| compound | case | theory | remark | solution energy (taking up bixbyite In2O3 and giving off rutile TiO2) [eV per In] |
|---|---|---|---|---|
| suspended 6-cation-layer-thick TiO2 membrane cut parallel to the (101) plane of anatase (I41/amd) | 2×1 cell, bare, doped with 2 In for Ti and 1 O vacancy per 39 Å² cell, dopants in the second cation layer | one-shot HSE06 on r²SCAN+rVV10 orbitals and geometries | not checked against measurements | 1.313 |